* rhombohedral PtTi3Se6 (R-3, #148): r2SCAN mean interband ε2 from 800 to 2500 nm 26